formula	space group	system	theory	remark	result
K$_2$NaLiTe$_2$	P$\bar{4}$m2, no. 115	-	GW (G₀W₀@PBE)	-	calculated widest DOS gap near the Fermi level E$_F$ 3.545 eV; calculated E$_{gap}$ (HOMO-LUMO) 3.545 eV
calcium stannate (CaSnO$_3$)	P2$_1$/c, no. 14	neutral tin interstitial (Sn$_{\mathrm{i}}$), 40-atom cell, from the pure elements	vdW-DF-cx	doubtful: it includes the strain energy of another functional's geometry	formation enthalpy 5.21 eV
Sc$_8$Ta	I4/mmm, no. 139	-	PET-MAD-S 1.6 (machine-learned potential)	-	elastic stiffness c44 36.66 GPa; Voigt-Reuss-Hill Poisson ratio ν$_{VRH}$ 0.330; longitudinal sound velocity v$_l$ (polycrystalline) 4.197 km/s; transverse sound velocity v$_t$ of the polycrystalline aggregate 2.112 km/s; Θ$_D$ (elastic) 244.5 K
molybdenum disilicide (MoSi$_2$)	Pnma, no. 62	-	HISS	-	mean density of states in a window of roughly ±0.4 eV centred on E$_F$ 0.054 states/eV per atom
K$_2$Cu$_2$SiC$_3$	I4mm, no. 107	-	DFT (PBEsol)	-	average volume per atom 25.1 A^3/atom
Mn$_{16}$SiGe	C2/m, no. 12	-	PBEsol+DMFT	-	maximum long-time d-shell magnetic moment in the paramagnetic phase 0.610 Bohr magnetons; highest instantaneous on-site magnetic moment of the d electrons 2.119 Bohr magnetons; effective mass enhancement 1.745
WMoSe$_3$Te	Pmm2, no. 25	-	HSE06+D3(BJ)	-	calculated widest DOS gap near the Fermi level E$_F$ 1.006 eV; calculated E$_{gap}$ (HOMO-LUMO) 1.006 eV
ScIrSn	P$\bar{6}$2m, no. 189	(10$\bar{1}$0) face, 13.0 Å film	HSE06 hybrid DFT	-	mean density of states in a window of roughly ±0.2 eV centred on E$_F$ 0.496 states/eV per atom
Nb$_2$VMo	F$\bar{4}$3m, no. 216	(110) face, 8.9 Å film	HSE06 hybrid DFT	-	workfunction 4.56 eV
WFe$_3$Si$_2$	P4/mmm, no. 123	-	r2SCAN meta-GGA	-	mean density of states in a window of roughly ±0.4 eV centred on E$_F$ 0.487 states/eV per atom
Ruddlesden–Popper NaPrTiO$_4$	-	(100) face, 3.7 Å film	r2SCAN+SOC	doubtful: it includes the strain energy of another functional's geometry	E$_{surf}$ 0.71 J m-2
Co$_2$Pt	-	slab model of the (110) surface, about 7 Å thick ({100} on the underlying cubic axes)	BEEF-vdW	-	mean density of states in a window of roughly ±0.2 eV centred on E$_F$ 1.197 states/eV per atom; spin polarization near the Fermi level -67.28 %; max. atomic spin moment m$_s$ 1.929 Bohr magnetons
Cr2Rh5	C2/c	(001) surface, 16.9 Å film	DFT (PBEsol)	-	E$_{surf}$ 2.96 J m-2
barium hexafluororhodate(IV) (BaRhF$_6$)	R$\bar{3}$m, no. 166	oxygen dopant on a fluorine site (O$_{\mathrm{F}}$), 16.7% O	r2SCAN+SOC	-	mean density of states in a window of roughly ±0.4 eV centred on E$_F$ 0.013 states/eV per atom; net spin magnetization integrated over the cell 1.994 Bohr magnetons; max. atomic spin moment m$_s$ 0.919 Bohr magnetons; maximum on-site orbital magnetic moment (absolute value) 0.016 Bohr magnetons
AlB2-type MgB2	P6/mmm	Ta substituting for Mg, 1 in 18	DFT (PBEsol)	-	substitution energy -1.99 eV
Ti$_2$NbSn	P4/mmm, no. 123	neutral tin-site vacancy (V$_{\mathrm{Sn}}$), 32-atom cell, from the pure elements	DFT (PBEsol)	-	formation enthalpy 4.10 eV
CuAgCdSiTe4	C2	-	r2SCAN meta-GGA	-	calculated electronic band gap 0.61 eV
ZnGePAs	Cc, no. 9	-	MACE-MPA-0 (machine-learned potential)	-	average volume per atom 21.9 A^3/atom
SnSi$_2$N$_4$	Cc, no. 9	neutral tin-site vacancy (V$_{\mathrm{Sn}}$), 28-atom cell	SOGGA11	-	net spin magnetization integrated over the cell 4 Bohr magnetons; max. atomic spin moment m$_s$ 0.589 Bohr magnetons
InGa$_3$Se$_3$S	Pm, no. 6	two-dimensional (2D) nanosheet, 2 layers	rVV10	-	m$_e$* 0.15 m0
Ba$_2$AgB$_2$S$_6$	C2/m, no. 12	-	r2SCAN+D3(BJ)	-	average volume per atom 22.8 A^3/atom
TaVMn$_2$Ir$_2$Al$_2$	P$\bar{4}$m2, no. 115	neutral aluminum-on-manganese antisite (Al$_{\mathrm{Mn}}$), 32-atom cell, from the pure elements	optB88-vdW	doubtful: it includes the strain energy of another functional's geometry	formation enthalpy 1.32 eV
SnGe$_3$	Pmm2, no. 25	(110) face, 7.1 Å film, hydrogen-capped	r2SCAN+SOC	-	electron affinity χ 3.45 eV
NaCl-type neptunium nitride	-	(001) face, 4.8 Å film	r2SCAN meta-GGA	doubtful: it includes the strain energy of another functional's geometry	E$_{surf}$ 1.03 J m-2